Simulation summary

Calculations on interstitial O (charge 0; 1.8 Å into the amorphous HfO2 from the interface; nearest its centre are O at 0.0 Å, Hf at 2.1 Å and Hf at 2.2 Å) in a stack of a-HfO$_2$/a-SiO$_2$ stack with PBEsol on HSE06 geometries (remark: atoms' shifts narrowly missed their lab check; one small model of the interface; includes a wider rearrangement of the stack; atoms move off their sites) yield an initial-state O 1s XPS shift produced by the defect at a single atomic site 2.7 Å from its center of 0.12 eV, an initial-state O 1s XPS shift produced by the defect at a single atomic site 2.8 Å from its center of 0.43 eV, an initial-state O 1s XPS shift produced by the defect at a single atomic site 2.9 Å from its center of 0.09 eV, an initial-state O 1s XPS shift produced by the defect at a single atomic site 3.0 Å from its center of 0.10 eV, a defect-induced initial-state O 1s binding-energy shift for one atom 3.1 Å from the defect center (3rd highest value among 3 site types at that distance) of 0.15 eV and a defect-induced initial-state O 1s binding-energy shift for one atom 3.1 Å from the defect center (2nd highest value among 3 site types at that distance) of 0.35 eV. With PBEsol on HSE06 geometries, we obtain for C on O's site with added H (charge +5; 0.7 Å into the amorphous In3GaZn2O8 from the interface; nearest its centre are O at 1.6 Å, C at 1.6 Å and H at 1.6 Å) in a stack of amorphous Al2O3 on amorphous In3GaZn2O8 (remark: atoms' shifts narrowly missed their lab check; one small model of the interface; includes a wider rearrangement of the stack; an unsure alignment; atoms move off their sites) an initial-state O 1s XPS shift produced by the defect at a single atomic site 1.6 Å from its center of 0.10 eV, an initial-state O 1s XPS shift produced by the defect at a single atomic site 1.7 Å from its center of 2.51 eV, an initial-state In 3d XPS shift produced by the defect at a single atomic site 1.7 Å from its center of 0.53 eV, an initial-state O 1s XPS shift produced by the defect at a single atomic site 2.4 Å from its center of -0.99 eV, an initial-state In 3d XPS shift produced by the defect at a single atomic site 2.6 Å from its center of 0.07 eV and a defect-induced ΔE$_B$(O 1s) (initial state, one atom 2.8 Å from the defect center, lower of 2 distinct values there) of 0.85 eV. Calculations on an O vacancy (charge 0; 5.1 Å into the amorphous Al2O3 from the interface; nearest its centre are Al at 1.5 Å, Al at 1.8 Å and Al at 2.0 Å) in a stack of amorphous HfO2 on amorphous Al2O3 with PBEsol on HSE06 geometries (remark: atoms' shifts narrowly missed their lab check; one small model of the interface) yield an average initial-state O 1s BE shift due to the defect for 2 atoms 2.7 Å from its center of -0.14 eV, an initial-state O 1s XPS shift produced by the defect at a single atomic site 2.9 Å from its center of -0.30 eV, a defect-induced ΔE$_B$(O 1s) (initial state, one atom 3.0 Å from the defect center, lower of 2 distinct values there) of -0.13 eV, an initial-state O 1s core-electron binding energy shift (ΔCEBE) induced by the defect on one atom lying 3.0 Å from its centre, the higher in value of 2 classes at that radius of 0.02 eV, an initial-state Al 2p XPS shift produced by the defect at a single atomic site 3.2 Å from its center of 0.17 eV and an initial-state Al 2p XPS shift produced by the defect at a single atomic site 3.3 Å from its center of -0.05 eV. With PBEsol on HSE06 geometries, we obtain for an O vacancy (charge 0; 2.2 Å into the amorphous SiO2 from the interface; nearest its centre are Si at 1.3 Å, Si at 1.4 Å and O at 2.3 Å) in a stack of SiO$_2$ on (001)-oriented Si$_{0.75}$Ge$_{0.25}$ strained to match the silicon lattice (remark: atoms' shifts narrowly missed their lab check; one small model of the interface; the alloy is an ordered stand-in) an initial-state O 1s XPS shift produced by the defect at a single atomic site 3.9 Å from its center of 0.02 eV and an initial-state O 1s XPS shift produced by the defect at a single atomic site 4.0 Å from its center of -0.03 eV. With PBEsol on HSE06 geometries, we obtain for an O vacancy (charge 0; 5.6 Å into the amorphous Hf0.5Zr0.5O2 from the interface; nearest its centre are Zr at 2.0 Å, Zr at 2.1 Å and O at 2.3 Å) in a stack of amorphous Hf0.5Zr0.5O2 on amorphous SiO2 (remark: atoms' shifts narrowly missed their lab check; one small model of the interface; includes a wider rearrangement of the stack) an initial-state O 1s core-electron binding energy shift (ΔCEBE) induced by the defect on one atom lying 2.7 Å from its centre, the higher in value of 2 classes at that radius of 0.14 eV, an initial-state O 1s XPS shift produced by the defect at a single atomic site 2.8 Å from its center of -0.13 eV, an initial-state O 1s XPS shift produced by the defect at a single atomic site 3.0 Å from its center of -0.07 eV, an initial-state O 1s XPS shift produced by the defect at a single atomic site 3.1 Å from its center of -0.04 eV, an average initial-state O 1s BE shift due to the defect for 2 atoms 3.2 Å from its center of 0.06 eV and a defect-induced ΔE$_B$(O 1s) (initial state, one atom 3.5 Å from the defect center, lower of 2 distinct values there) of 0.02 eV.